Simulation summary

We ran r²SCAN on Mg<sub>2</sub>GaO<sub>5</sub>B (Pbam) and found that its mean Bader charge (Mg) is 1.76 e, its mean Bader charge (Ga) is 1.98 e, its mean Bader charge (B) is 2.41 e and its mean Bader charge (O) is -1.58 e.
When TiCuZn (P-6m2) is calculated with r²SCAN, the mean Bader charge (Ti) is 1.12 e, the mean Bader charge (Cu) is -0.66 e and the mean Bader charge (Zn) is -0.46 e.
We ran r²SCAN on the Th-Cd compound ThCd<sub>3</sub> (P6<sub>3</sub>/mmc) and found that its mean Bader charge (Th) is 1.49 e and its mean Bader charge (Cd) is -0.50 e.
When calcium zinc silicide (CaZn<sub>3</sub>Si<sub>2</sub>) (C2/m) is calculated with r²SCAN, the mean Bader charge (Ca) is 1.39 e, the mean Bader charge (Zn) is 0.05 e and the mean Bader charge (Si) is -0.78 e.
When titanium bismuth hydride (Ti<sub>3</sub>BiH) (Pm-3m) is calculated with r²SCAN, the mean Bader charge (Ti) is 0.81 e, the mean Bader charge (Bi) is -1.59 e and the mean Bader charge (H) is -0.84 e.
We ran r2SCAN+rVV10 on C<sub>20</sub>H<sub>20</sub>CuN<sub>10</sub>O<sub>8</sub> (P-1) and found that its mean Bader charge (Cu) is 1.24 e, its mean Bader charge (C) is 0.45 e, its mean Bader charge (O) is -0.74 e, its mean Bader charge (N) is -0.92 e and its mean Bader charge (H) is 0.25 e.
When the Mg-Ir-Zn-Ga compound MgIr<sub>4</sub>ZnGa<sub>2</sub> (P4/mmm) is calculated with r²SCAN, the mean Bader charge (Mg) is 1.63 e, the mean Bader charge (Ir) is -0.98 e, the mean Bader charge (Zn) is 0.63 e and the mean Bader charge (Ga) is 0.83 e.
We ran r²SCAN on Cu3Si (P63/mmc) and found that its mean Bader charge (Cu) is -0.02 e and its mean Bader charge (Si) is 0.06 e.
When vanadium oxide (V<sub>4</sub>O<sub>9</sub>) (Cmmm) is calculated with r2SCAN+U, the mean Bader charge (V) is 2.28 e and the mean Bader charge (O) is -1.01 e.
We ran r²SCAN on the Y-Co-In compound Y<sub>5</sub>Co<sub>5</sub>In (Cmcm) and found that its mean Bader charge (Y) is 1.48 e, its mean Bader charge (Co) is -1.34 e and its mean Bader charge (In) is -0.73 e.
When lanthanum gallium silicide (La<sub>2</sub>Ga<sub>3</sub>Si) (P-6m2) is calculated with r²SCAN, the mean Bader charge (La) is 1.43 e, the mean Bader charge (Ga) is -0.65 e and the mean Bader charge (Si) is -0.90 e.
When Rb4Ce3ThS8 (R-3m) is calculated with r2SCAN+rVV10, the mean Bader charge (Rb) is 0.78 e, the mean Bader charge (Ce) is 1.83 e, the mean Bader charge (Th) is 2.30 e and the mean Bader charge (S) is -1.36 e.
We ran r2SCAN+rVV10 on C13H10ClNO (P21) and found that its mean Bader charge (C) is 0.13 e, its mean Bader charge (H) is 0.12 e, its mean Bader charge (O) is -1.27 e, its mean Bader charge (N) is -1.36 e and its mean Bader charge (Cl) is -0.27 e.
We ran r2SCAN+rVV10 on NaCl-type neptunium antimonide and found that its mean Bader charge (Np) is 1.48 e and its mean Bader charge (Sb) is -1.48 e.
We ran r²SCAN on Pr3Cu3Sb4 (I-43d) and found that its mean Bader charge (Pr) is 1.56 e, its mean Bader charge (Cu) is -0.38 e and its mean Bader charge (Sb) is -0.88 e.
When the Rh-Fe-Al compound Rh<sub>2</sub>FeAl (P4/mmm) is calculated with r²SCAN, the mean Bader charge (Rh) is -1.37 e, the mean Bader charge (Fe) is 0.70 e and the mean Bader charge (Al) is 2.05 e.
We ran r²SCAN on gadolinium platinum silicide (GdPt<sub>2</sub>Si<sub>2</sub>) (P4/nmm) and found that its mean Bader charge (Gd) is 1.69 e, its mean Bader charge (Pt) is -1.79 e and its mean Bader charge (Si) is 0.94 e.
When the Ca-Pt-Cu-Sn compound Ca<sub>2</sub>Pt<sub>4</sub>CuSn<sub>3</sub> (P-4m2) is calculated with r²SCAN, the mean Bader charge (Ca) is 1.45 e, the mean Bader charge (Pt) is -1.14 e, the mean Bader charge (Cu) is 0.10 e and the mean Bader charge (Sn) is 0.52 e.
When the Ce-Am-Bi compound Ce<sub>2</sub>AmBi<sub>3</sub> (P-3m1) is calculated with r2SCAN+rVV10, the mean Bader charge (Ce) is 1.52 e, the mean Bader charge (Am) is 1.29 e and the mean Bader charge (Bi) is -1.44 e.
We ran r²SCAN on titanium manganese gallium carbide (TiMnGaC) (P-3m1) and found that its mean Bader charge (Ti) is 1.49 e, its mean Bader charge (Mn) is 0.85 e, its mean Bader charge (Ga) is -0.63 e and its mean Bader charge (C) is -1.72 e.
We ran r²SCAN on Bi<sub>2</sub>SmO<sub>4</sub>Cl (P4/mmm) and found that its mean Bader charge (Sm) is 2.25 e, its mean Bader charge (Bi) is 1.89 e, its mean Bader charge (O) is -1.31 e and its mean Bader charge (Cl) is -0.78 e.
We ran r2SCAN+U on NiFe<sub>2</sub>P<sub>3</sub>O<sub>12</sub> (R-3c) and found that its mean Bader charge (Ni) is 1.47 e, its mean Bader charge (Fe) is 2.07 e, its mean Bader charge (P) is 3.90 e and its mean Bader charge (O) is -1.44 e.
We ran r2SCAN+rVV10 on AgFr<sub>2</sub>PS<sub>4</sub> (P-1) and found that its mean Bader charge (Fr) is 0.83 e, its mean Bader charge (Ag) is 0.39 e, its mean Bader charge (P) is 1.54 e and its mean Bader charge (S) is -0.90 e.
We ran r2SCAN+U+rVV10 on cesium copper cadmium chloride (Cs<sub>3</sub>Cu<sub>2</sub>CdCl<sub>9</sub>) (C2/m) and found that its mean Bader charge (Cs) is 0.87 e, its mean Bader charge (Cu) is 1.02 e, its mean Bader charge (Cd) is 1.21 e and its mean Bader charge (Cl) is -0.65 e.
We ran r²SCAN on lanthanum titanium boride (LaTiB<sub>4</sub>) (P6/mmm) and found that its mean Bader charge (La) is 1.02 e, its mean Bader charge (Ti) is 1.63 e and its mean Bader charge (B) is -0.66 e.
When cadmium thorium molybdenum oxide (CdThMo<sub>3</sub>O<sub>12</sub>) (P6<sub>3</sub>/m) is calculated with r²SCAN, the mean Bader charge (Cd) is 1.43 e, the mean Bader charge (Th) is 2.99 e, the mean Bader charge (Mo) is 2.75 e and the mean Bader charge (O) is -1.06 e.
We ran r2SCAN+rVV10 on C12H12Cl4N2O2Pu (P-1) and found that its mean Bader charge (N) is -1.35 e, its mean Bader charge (H) is 0.20 e, its mean Bader charge (Pu) is 2.58 e, its mean Bader charge (C) is 0.17 e, its mean Bader charge (O) is -0.79 e and its mean Bader charge (Cl) is -0.68 e.
We ran r²SCAN on niobium molybdenum silicide (Nb<sub>4</sub>MoSi<sub>3</sub>) (I4/mcm) and found that its mean Bader charge (Nb) is 0.83 e, its mean Bader charge (Mo) is 0.10 e and its mean Bader charge (Si) is -1.14 e.
We ran r²SCAN on lanthanum platinum aluminum germanide (La<sub>2</sub>Pt<sub>3</sub>AlGe<sub>4</sub>) (P-4m2) and found that its mean Bader charge (La) is 1.61 e, its mean Bader charge (Pt) is -1.30 e, its mean Bader charge (Al) is 1.51 e and its mean Bader charge (Ge) is -0.21 e.
When Er3Cu4Sn4 (Immm) is calculated with r²SCAN, the mean Bader charge (Er) is 1.55 e, the mean Bader charge (Cu) is -0.37 e and the mean Bader charge (Sn) is -0.79 e.
We ran r²SCAN on Ca2Fe2Ni15 (R-3m) and found that its mean Bader charge (Ca) is 1.36 e, its mean Bader charge (Fe) is 0.46 e and its mean Bader charge (Ni) is -0.24 e.
We ran r²SCAN on Hf6NiGa2 (P-62m) and found that its mean Bader charge (Hf) is 0.88 e, its mean Bader charge (Ni) is -2.08 e and its mean Bader charge (Ga) is -1.59 e.